Calculated properties

amorphous GeS2, reaction S-S + CH3OH → S-OCH3 + H-S of one molecule with one S-S bond, at one 2.05 Å bond picked as typical, with the attacked S bonded to 1 S and 1 Ge, and the leaving S to 1 S and 1 Ge at an angle of 101° to the bond
functional: PBE0-D3(BJ) on r²SCAN+rVV10 geometries
remark: barely checked against measurements; a learned potential made the glass; probably about 0.2 eV too low, to judge by coupled cluster on molecules; the highest of 2 saddles
E(TS) − E(free molecule) − E(empty glass): 2.73 eV
transition-state energy above the molecule's lowest state beside the bond: 3.00 eV

glassy La₂Si₂O₇, reaction Si-O + HBr → Si-Br + H-O of one molecule with one Si-O bond, lowest located in a site search for this bond type
functional: PBE0-D3(BJ) on r²SCAN+rVV10 geometries
remark: barely checked against measurements; a learned potential made the glass; probably about 0.2 eV too low, to judge by coupled cluster on molecules; the search is unsure in glasses with a metal; the molecule may have easier ways to react
E(TS) − E(free molecule) − E(empty glass): 1.15 eV

glassy Ga₂O₃, reaction Ga-O + HF → Ga-F + H-O of one molecule with one Ga-O bond, for one representative 1.84 Å Ga–O bond, attacked Ga coordinated by 5 O, leaving O by 3 Ga, at 99° and 129° to the breaking bond
functional: r²SCAN on r²SCAN+rVV10 geometries
remark: barely checked against measurements; a learned potential made the glass; other bonds change too; probably about 0.2 eV too low, to judge by coupled cluster on molecules; the search is unsure in glasses with a metal; the attacked bond doesn't fully break
E(TS) − E(free molecule) − E(empty glass): 0.83 eV
transition-state energy above the molecule's lowest state beside the bond: 1.41 eV

clean Si(001)-2×1 with rebonded SB steps, reaction C2H2(g) → C2H2* (addition to dangling bonds; one C atom bonds to each site) at two neighbouring rebonded atoms at a step's foot (bare Si and bare Si), 4.73 nm² cell
functional: rev-vdW-DF2//r²SCAN+rVV10
remark: r2SCAN+rVV10 missed its lab check on barriers; a barrierless path may exist; a higher saddle may lie on the way; a lower path may exist; the saddle may be that of another motion; the steps were kept buckled, though a level form with spins is lower in some methods
ΔETS with reactants at infinite separation as reference: -0.70 eV

glassy Hf₂Si₂O₅N₂, reaction Si-N + HBr → Si-Br + H-N of one molecule with one Si-N bond, lowest located in a site search for this bond type
functional: r²SCAN on r²SCAN+rVV10 geometries
remark: barely checked against measurements; a learned potential made the glass; probably about 0.2 eV too low, to judge by coupled cluster on molecules; the search is unsure in glasses with a metal; the molecule may have easier ways to react; the attacked bond doesn't fully break; a higher saddle may lie on the way
E(TS) − E(free molecule) − E(empty glass): 2.22 eV

glassy Zn₂SiO₄, reaction Zn-O + HF → Zn-F + H-O of one molecule with one Zn-O bond, for one 1.95 Å bond chosen as representative, with 4 O around the Zn under attack and 1 Si plus 2 Zn around the leaving O, at 109° and 135° to the bond
functional: rev-vdW-DF2 on r²SCAN+rVV10 geometries
remark: barely checked against measurements; a learned potential made the glass; other bonds change too; probably about 0.2 eV too low, to judge by coupled cluster on molecules; the search is unsure in glasses with a metal; the attacked bond doesn't fully break; a higher saddle may lie on the way
E(TS) − E(free molecule) − E(empty glass): 0.87 eV

glassy MgSiO₃, reaction Si-O + HBr → Si-Br + H-O of one molecule with one Si-O bond, attack on Si with 4 O ligands, at one bond of length 1.64 Å selected for a low TS, leaving O attached to 1 Si and 2 Mg at 116° and 134° relative to the bond
functional: r²SCAN on r²SCAN+rVV10 geometries
remark: barely checked against measurements; a learned potential made the glass; other bonds change too; probably about 0.2 eV too low, to judge by coupled cluster on molecules; the search is unsure in glasses with a metal; the highest of 2 saddles; a higher saddle may lie on the way
E(TS) − E(free molecule) − E(empty glass): 1.46 eV

glassy ZnSnO₃, reaction Zn-O + H2O → Zn-OH + H-O of one molecule with one Zn-O bond, one typical site, d(Zn–O) = 2.06 Å, ∠Zn–O–X = 86°, 109° and 118° to this bond, attacked Zn coordination 4 O, leaving O coordination 3 Zn + 1 Sn
functional: r²SCAN on r²SCAN+rVV10 geometries
remark: barely checked against measurements; a learned potential made the glass; other bonds change too; probably about 0.2 eV too low, to judge by coupled cluster on molecules; the search is unsure in glasses with a metal
E(TS) − E(free molecule) − E(empty glass): 1.22 eV

non-crystalline Si₃N₄ with surface concentrations [NH₂] = 4.3 nm⁻² and [NH] = 4.3 nm⁻², etch step (*N)3SiF + HF(g) → (*N)2SiF2 + *NH (HF breaking the Si-N back bond, with a neighbouring group of the surface as the proton's relay), reacting Si: initial d(Si-F) = 1.61 Å, d(Si-N) = 1.74, 1.74, 1.75 Å, 1.74 Å bond broken, 1.16 nm² supercell
functional: r²SCAN+rVV10
remark: this method missed its lab check on barriers; a higher saddle may lie on the way; its edge-sharing tetrahedra may be unusually reactive; one patch of a glass that a learned potential made; one site of one small amorphous model; the saddle covers only a later part of the step; the surface is metastable, as it has a lower form
saddle-point energy relative to the separated-reactant asymptote: 1.03 eV

glassy Al₃O₃N, reaction Al-N + H2 → Al-H + H-N of one molecule with one Al-N bond, one typical bond, r(Al–N) = 1.97 Å, CN(attacked Al) = 3 O + 2 N, CN(leaving N) = 4 Al, θ at N = 88°, 98°, 124° relative to the bond
functional: r²SCAN on r²SCAN+rVV10 geometries
remark: barely checked against measurements; a learned potential made the glass; other bonds change too; probably about 0.2 eV too low, to judge by coupled cluster on molecules; the search is unsure in glasses with a metal
E(TS) − E(free molecule) − E(empty glass): 2.78 eV
transition-state energy above the molecule's lowest state beside the bond: 1.70 eV

amorphous SiO2 with one OH group to six Si (modelled as Si36O75H6), reaction Si-OH + CH3OH → Si-OCH3 + H2O of one molecule with one Si-OH bond, lowest found in a search over such bonds
functional: r²SCAN+rVV10
remark: barely checked against measurements; the glass is a bond-switching model; probably about 0.2 eV too low, to judge by coupled cluster on molecules
E(TS) − E(free molecule) − E(empty glass): 0.43 eV

Si₃₂C₁₆O₄₈H₃₂ model of organosilicate glass (SiCOH) in which one bridge in four is CH₂, reaction Si-C + HBr → Si-Br + H-C of one molecule with one Si-C bond, 1.87 Å bond selected for a low-energy activated complex, first shell of 2 O and 2 C for the attacked Si, 2 H and 2 Si for the leaving C, Si–C–neighbor angles 108°, 108°, 120°
functional: rev-vdW-DF2 on r²SCAN+rVV10 geometries
remark: barely checked against measurements; the glass is a bond-switching model; probably about 0.2 eV too low, to judge by coupled cluster on molecules
E(TS) − E(free molecule) − E(empty glass): 1.00 eV
transition-state energy above the molecule's lowest state beside the bond: 1.11 eV

hydroxylated (101) face of α-cristobalite (SiO₂) bearing 4.9 Q³ silanols per nm², etch step (*O)Si(OH)3 + H2O(g) + NH3(g) → *OH + NH3(g) + Si(OH)4(g) (H2O breaking the last Si-O back bond, with NH3 as the proton's relay; once the site has reacted with 2 H2O), supercell cross-section 1.63 nm²
functional: RPBE//r²SCAN+rVV10
remark: r2SCAN+rVV10 missed its lab check on barriers
saddle-point energy relative to the separated-reactant asymptote: 0.88 eV

glassy WO₃, reaction W-O + H2 → W-H + H-O of one molecule with one W-O bond, average of 3 typical bonds
functional: r²SCAN on r²SCAN+rVV10 geometries
remark: barely checked against measurements; a learned potential made the glass; its cells are open ones, with large voids; probably about 0.2 eV too low, to judge by coupled cluster on molecules; the search is unsure in glasses with a metal; reducing the cations instead may be far more favourable; at some sites the attacked bond doesn't fully break
E(TS) − E(free molecule) − E(empty glass): 1.81 eV

hydrogenated amorphous silicon carbide (a-SiC:H, 42 at.% H, Si₄₀C₄₄H₆₀ cell), reaction Si-CH3 + HBr → Si-Br + CH4 of one molecule with one Si-CH3 bond, average of 3 typical bonds
functional: rev-vdW-DF2 on r²SCAN+rVV10 geometries
remark: barely checked against measurements; the glass is a bond-switching model; probably about 0.2 eV too low, to judge by coupled cluster on molecules
E(TS) − E(free molecule) − E(empty glass): 1.48 eV
transition-state energy above the molecule's lowest state beside the bond: 1.34 eV

glassy Zr₂Al₂O₇, reaction Zr-O + NH3 → Zr-NH2 + H-O of one molecule with one Zr-O bond, average of 3 typical bonds
functional: PBE0-D3(BJ) on r²SCAN+rVV10 geometries
remark: barely checked against measurements; a learned potential made the glass; probably about 0.2 eV too low, to judge by coupled cluster on molecules; the search is unsure in glasses with a metal; at some sites the attacked bond doesn't fully break; at some sites it includes a lasting rearrangement of the glass
E(TS) − E(free molecule) − E(empty glass): 3.37 eV